Computed values

Cu2HgMnS4 [I-42m]
functional: DFT-r2SCAN
quadrupole coupling size (Hg): 19.0 MHz
highest NQR line (Hg): 9.50 MHz